compound & space group & system & functional & remark & result \\
\hline
Si-N cleavage reaction in silicon nitride wet etching by aqueous OH⁻ (model cluster Si(NH$_{2}$)$_{2}$F-NH$_{2}$) & - & with 3 extra explicit water molecules and 1 M etchant, via an associative route & DLPNO-CCSD(T)/CBS//B3LYP-D4 plus ωB97M-V/SMD solvation & this method missed its lab check; ωB97M-V's Si-N barriers are far below those from measured etch rates & effective activation Gibbs energy at 25 °C (maximum rise above the lowest preceding minimum, reactants included) 67.0 kJ/mol; log10 k (Eyring, per bond, k in s⁻¹, 25 °C, 1 M etchant) 1.1 \\
InGaZnO$_{4}$ & P2/m, #10 & Zn$_{Ga}$–V$_{O}$, host with row-type Ga–Zn order, defect in charge state -1 on the O site (neighbors: 2 Ga at 1.88–2.15 Å, 2 Zn at 1.97 Å) & r2SCAN & such values missed their lab check & O 1s ΔBE (initial state, defective minus perfect crystal, 2-atom average at 4.0 Å from the defect center) -0.42 eV; initial-state O 1s BE shift vs. pristine bulk (one atom, 4.1 Å from defect center) -0.43 eV \\
P63mc GaN containing 2.7×10²¹ cm⁻³ of Ge_N substitutional defects (6.25% of N sites) & - & regularly spaced neutral dopants, constrained to the pristine r2SCAN cell, no SO coupling & TASK on r²SCAN geometries & not checked against measurements & band velocity relative to the undoped band's (corrected for the array's band folding, valence band, at the level that one hole per dopant would reach) 0.97; Bloch character retained by the unfolded valence band at the energy to which one hole per dopant would empty it 55 %; share of the band on Ge (valence band, at the level that one hole per dopant would reach) 0.2 %; share of the band on the replaced atom before doping (valence band, at the level that one hole per dopant would reach) 4.8 % \\
($\bar{1}$11)-oriented monoclinic HfO$_{2}$ after surface hydroxylation (2.3 × 10¹⁴ terminal and 2.3 × 10¹⁴ bridging OH groups/cm²) & - & O atom (bonded to C) of intact adsorbed tricarbonyl(1,3-cyclohexadiene)ruthenium, surface coverage 0.76 nm⁻² & PBEsol ΔSCF on r²SCAN+rVV10 geometries & not checked against measurements & core-level O 1s binding-energy shift (relative to O bonded to C in gaseous Ru(chd)(CO)3) -0.16 eV \\
low quartz (SiO$_{2}$) & - & As$_{Si}$–F$_{O}$, charge +1, spin 1/2, about C1 symmetry, nucleus: O with 2 Si at 1.64 Å, 2.59 Å from the atom with the most spin & r²SCAN on HSE06 geometries & this charge is never the stable one; the sign means little, as η is near 1 & e²qQ/h for ¹⁷O -4.41 MHz \\
dissociative electron ionization of gaseous Mo(allyl) to the allyl cation, a neutral molybdenum atom and 2 electrons & - & - & B2GP-PLYP-D3(BJ)//ωB97X-D3(BJ) & not checked against measurements & thermodynamic energy threshold E$_{thr}$ at 0 K 9.98 eV \\
wurtzite AlN & - & Cl$_{N}$, neutral charge state, relaxed off-site Cl, orientation-averaged & PBEsol (partly with r²SCAN force constants) + T-matrix and Boltzmann transport & the same calculation in r2SCAN missed its lab check; the change in the bonds probably reaches beyond the atoms calculated & lattice thermal conductivity at 300 K for a defect concentration of 1 × 10¹⁷ cm⁻³ 310 W m⁻¹ K⁻¹; lattice component of the thermal conductivity at 300 K with 1 × 10¹⁸ defects per cm³ 291 W m⁻¹ K⁻¹; phonon contribution to the thermal conductivity at 300 K with 1 × 10¹⁹ defects per cm³ 212 W m⁻¹ K⁻¹; κ$_{L}$ at 300 K with 1 × 10²⁰ defects/cm³ 83.7 W m⁻¹ K⁻¹ \\
cyclo[C(C(CH$_{2}$)$_{2}$)CH(O)CHC(C)CHCH]_ad + O_ad → cyclo[C(C(CH)(CH$_{2}$))CH(O)CHC(C)CHCH]_ad + OH_ad on the (0001) surface of Ru & - & - & harmonic transition-state theory on rev-vdW-DF2 & this method missed its lab check on barriers & log10(k$_{f}$/s⁻¹) at 200 °C, per site at unit coverages -6.0; log10(k$_{f}$/s⁻¹) at 300 °C, per site at unit coverages -2.6; log10(k$_{f}$/s⁻¹) at 400 °C, per site at unit coverages -0.2; log10(k$_{rev}$/s⁻¹) at 300 °C, per site at unit coverages 4.7 \\
Au & Fm$\bar{3}$m, #225 & unsupported nanowire of diameter 0.47 nm with its axis along [100], made, 4 atoms per period & PBEsol + non-self-consistent spin-orbit coupling on rescaled r²SCAN geometries & - & electronic density of states at the Fermi energy, N(E$_{F}$) 0.752 states/(eV atom) \\
amorphous mixed oxide of indium, gallium and zinc in the atomic proportions 1:1:4 & - & Zn atom (with a share of the trapped electrons; neighbours O at 1.99, 1.99 and 2.01 Å; nearest metal Zn at 2.64 Å; 1.71 Å from the defect) at an O vacancy (charge 0; the missing O was bonded to 4 Zn; nearest metals Zn at 1.7 Å, Zn at 1.8 Å, Zn at 2.0 Å, Zn at 2.1 Å and Zn at 2.8 Å) & r2SCAN & not checked against measurements; a learned potential made the glass; with the core hole its sign may differ & Zn 1s binding energy shift in the initial-state approximation, relative to the Zn mean in the pristine film 0.81 eV; initial-state Zn 1s core-level shift (CLS) from the same atom's binding energy in the pristine structure 1.01 eV \\
cyclo[CH$_{2}$CH$_{2}$CH$_{2}$CH$_{2}$CH]* → cyclo[CH$_{2}$CH$_{2}$CH$_{2}$CHCH]* + H* on Al-terminated θ-CuAl$_{2}$(001) & - & - & harmonic transition-state theory on optB88-vdW//rev-vdW-DF2 & the same calculation in rev-vdW-DF2 missed its lab check on barriers & log₁₀ of the forward rate constant k$_{f}$ (s⁻¹) at 200 °C 3.5; log₁₀ of the forward rate constant k$_{f}$ (s⁻¹) at 300 °C 5.2; log₁₀ of the forward rate constant k$_{f}$ (s⁻¹) at 400 °C 6.3; log10(k$_{rev}$/s⁻¹) at 300 °C, per site at unit coverages 5.4 \\
cluster of 3 Ir atoms on W(110) & - & minimum-energy configuration found, non-reacted with the surface & PBEsol & the same calculation in r2SCAN+rVV10 missed its lab check & average adatom–adatom binding energy per atom of the cluster, isolated-adatom reference (positive = attractive) 0.15 eV; E$_{detach}$ (one atom to an isolated adatom) 0.39 eV; energy per atom relative to the bulk metal -0.20 eV; per-atom atomization energy of the supported cluster, to free atoms and the bare surface 8.58 eV \\
an isolated pair of neutral V and Os atoms & - & lowest electronic state found, relative to the separate atoms & scalar-relativistic CCSD(T) & not checked against measurements; lacks spin-orbit coupling, which matters here & V(r = 1 Å) 125.7 eV; V(r = 1.1 Å) 72.34 eV; V(r = 1.2 Å) 40.22 eV; V(r = 1.3 Å) 20.70 eV; V(r = 1.4 Å) 9.153 eV; V(r = 1.5 Å) 2.597 eV \\
CoSi2 & Fm-3m & fluorite-type structure, in compression along [111], other stresses relaxed & r2SCAN & - & true compressive stress at 0.8% compression 2.17 GPa; true compressive stress at 2% compression 5.61 GPa; true compressive stress at 4% compression 11.9 GPa; true compressive stress at 6% compression 18.8 GPa \\
Si$_{2}$CN$_{4}$ & Aea2, #41 & B$_{Si}$ & DD-RSH-CAM & a lower state may be missing; this method missed its lab check & (0/+) charge transition level above the VBM 0.41 eV; (0/+) charge transition level below the CBM 7.06 eV; (−/0) charge transition level above the VBM 2.60 eV; (−/0) charge transition level below the CBM 4.86 eV \\
organosilicate glass (SiCOH) with 25% of its bridges as Si-CH$_{2}$-Si (Si$_{32}$C$_{16}$O$_{48}$H$_{32}$ model) & - & reaction Si-C + H2 → Si-H + H-C of one molecule with one Si-C bond, for the bond that gave the lowest TS in the search & rev-vdW-DF2 on r²SCAN+rVV10 geometries & barely checked against measurements; the glass is a bond-switching model; probably about 0.2 eV too low, to judge by coupled cluster on molecules & barrier to reaction from the molecule's energetically most favourable state beside the bond 2.57 eV \\
clean Ta(110) surface & - & intact adsorbed MeOH, surface coverage 0.81 nm⁻² & r²SCAN on r²SCAN+rVV10 geometries & at best metastable, as a reacted form is lower & work function with the adsorbate present 4.13 eV \\
m-ZrO$_{2}$ & - & C$_{O}$, charge -1, spin 1/2, on the O site with 4 Zr at a mean 2.21 Å, about C1 symmetry, nucleus: Zr with 6 O at 2.07 to 2.32 Å and 1 C at 2.19 Å, 2.19 Å from the atom with the most spin & PBEsol on HSE06 geometries & this charge is never the stable one; the isotropic part lacks core polarization & ⁹¹Zr anisotropic hyperfine coupling constant b (A∥ = a + 2b) -7.12 MHz \\
amorphous In-Ga-O with In:Ga = 1:5 & - & O atom (bonded to 1 In and 2 Ga at 1.79 to 2.16 Å), pristine, quenched model 1 & LAK on r²SCAN geometries & such values missed their lab check; a learned potential made the glass & ¹⁷O QCC (C_Q) 4.81 MHz \\
NH2N adsorbed on Mo(110) & - & - & rev-vdW-DF2 & - & total net Bader charge summed over the adsorbate atoms -0.82 e; ΔΦ (after minus before adsorption) at one adsorbate per 1.12 nm² -0.62 eV; highest adsorbate normal-mode frequency (harmonic approximation) 3405 cm⁻¹ \\
TiN (100) surface, bare before adsorption, with 22.4 × 10¹⁴ H atoms/cm² adsorbed & - & surface area of 0.71 nm² per cell & r²SCAN+rVV10 & a rebuilt layer, which a real surface needn't reach & Bader charge state (average net charge) of newly added H attached to 1 N 0.40 e; d(H-N), mean for added H bonded to 1 N 1.021 Å \\
face-centered cubic Rh & - & Hf$_{Rh}$ & RPBE & the same calculation in PBEsol missed its lab check & defect relaxation volume 6.0 Å^3; dE_f/dε for biaxial strain in the (111) plane, tension positive -134 meV/%; strain derivative of the defect formation energy under uniaxial tension along [100] -36 meV/% \\
rutile (TiO$_{2}$) & - & Zr$_{Ti}$ & DD-RSH-CAM & this charge state isn't settled & minimum Zr–O interatomic distance in charge state +2 1.96 Å; Zr displacement from the ideal lattice site, charge state +2 0.46 Å; minimum Zr–O interatomic distance in charge state 0 2.06 Å; Zr displacement from the ideal lattice site, charge state 0 0.01 Å \\
zincblende GaAs & - & Ni$_{i}$ & HSE06 & a lower state may be missing; a further charge may be stable; this method missed its lab check & most positive stable charge state 1 e; lowest stable net charge 0.00 e \\